DFT results

formula; symmetry; system; theory; remark; result
ordered Si0.5Sn0.5; Imm2, #44; -; SevenNet-0 (machine-learned potential); -; "shear modulus (Hill average) 16.81 GPa; Young's modulus (Hill average) 45.73 GPa; Poisson's ratio (Hill average) 0.360; Vickers hardness (empirical estimate) 2.539 GPa; longitudinal speed of sound in a polycrystal 4.148 km/s; transverse speed of sound in a polycrystal 1.940 km/s"
ordered In0.625Al0.375N; P3m1, #156; -; r²SCAN+rVV10; -; mean electron mass 0.13 m_e
zirconium(IV) chloride (ZrCl4); P2/c, #13; -4.5% uniaxial strain along [010]; PBE+D3(BJ); -; "energy relative to the unstrained cell 3.485 meV/atom; uniaxial stress, positive in tension -0.885 GPa"
ordered Ge0.5Si0.5O2; P21/c, #14; -; HSE06@PBE; -; calculated smallest direct gap 4.553 eV
germanium oxide (GeO2); Pccn, #56; +4.5% biaxial strain in the (001) plane, other dimensions held; PBEsol; -; "hole mass (harmonic mean over directions) 2.852 m_e; energy relative to the unstrained cell 35.98 meV/atom; mean in-plane stress, positive in tension 7.769 GPa"
dimagnesium plumbide (Mg2Pb); Fm-3m, #225; +1.5% biaxial strain in the (001) plane; PBE; without LO-TO splitting; top optical phonon 198 cm-1
zirconium(IV) selenide (ZrSe2); P42/nmc, #137; -; PBE; -; volume 24.2 Å³/atom
C2SiTi; P3m1, #156; +2% biaxial strain in the (0001) plane; LDA; -; "energy relative to the unstrained cell 7.549 meV/atom; mean in-plane stress, positive in tension 5.526 GPa"